[harmonic phonons (r2SCAN+U, with PBEsol+U's Born charges)] Sr7Mn7O20 (space group P2/m, No. 10): lowest optical phonon at Γ (negative if imaginary) by r2SCAN+U = 98 cm⁻¹, mean phonon frequency by r2SCAN+U = 323 cm⁻¹, zero-point energy by r2SCAN+U = 60.0 meV per atom, top of the phonon spectrum by r2SCAN+U = 768 cm⁻¹, harmonic heat capacity per volume at 298 K by r2SCAN+U = 2.895 MJ/(m³·K)